Simulation summary

[r²SCAN] Sr2Ni4InSn3 intermetallic [P-4m2, No. 115]: average Sr Bader charge = 1.38 e, average Ni Bader charge = -0.56 e, average In Bader charge = 0.06 e, average Sn Bader charge = -0.20 e
[r²SCAN+SOC] strontium actinium protactinium antimonide Sr2AcPaSb4 [P2/m, No. 10]: r2SCAN+SOC band gap = 0.28 eV
[r²SCAN+rVV10 shifted to the HSE06 gap] In2ZrCl5F [I4mm]: long-wavelength index of refraction = 2.03, high-frequency dielectric constant = 4.12, refractive index at 589 nm = 2.11, Δn(λ → ∞) = 0.012, Δn(589 nm) = 0.012, V-number = 18
[r²SCAN] SrFePtO6 [P312]: E_f = -1.44 eV per atom
[r²SCAN+rVV10] mercury tin bromide HgSn2Br4 [Cc, No. 9]: nearest-neighbour Sn–Br distance = 2.76 angstrom, nearest-neighbour Hg–Sn distance = 2.87 angstrom
[r²SCAN] NbRhCuGa intermetallic [F-43m, No. 216]: 4s orbital population per Ga atom (occupied states) = 1.1, band center ε_4s − E_VBM of occupied Ga states = -7.46 eV, 4p orbital population per Ga atom (occupied states) = 2.5, band center ε_4p − E_VBM of occupied Ga states = -3.45 eV
[r²SCAN] KCu2(SO4)2(OH)·H2O [Cm]: splitting between the top valence band and the next same-spin band = 0.32 eV
[r²SCAN] Zr2Pd8Si [Immm]: N_4d(E_F) of Zr in states/(eV·Zr atom) = 0.46, N_4d(E_F) of Pd in states/(eV·Pd atom) = 0.16, N_3p(E_F) of Si in states/(eV·Si atom) = 0.24
[r²SCAN+rVV10] barium manganese telluride Ba2MnTe3 [Pnma, No. 62]: electron density-of-states effective mass = 0.57 m_0, N_C (300 K) = 1.1e+19 cm^-3, gap to the next-higher conduction band in the same spin channel = 0.07 eV, effective mass (holes) = 1.6 m_0, hole density-of-states effective mass = 1.5 m_0, effective DOS N_v (T = 300 K) = 4.4e+19 cm^-3
[r²SCAN] ruthenium niobium sulfide RuNb4S8 [P6_3/mmc, No. 194]: unscreened intraband plasma energy = 1.65 eV, lowest principal unscreened plasma frequency = 1.48 eV, lowest bulk plasmon energy = 22.14 eV, solar absorptance α_s (opaque) = 62 %, visible transmittance T_vis at a film thickness of 10 nm = 40 %, hyperbolic bandwidth = 0.00 eV
[r²SCAN+U] copper cobalt aluminum oxide CuCoAlO4 [P4_122, No. 91]: theoretical density = 5.17 g cm⁻³
[r²SCAN] Li7Cu2N3 [R-3m]: average Li Bader charge = 0.85 e, average Cu Bader charge = 0.11 e, average N Bader charge = -2.06 e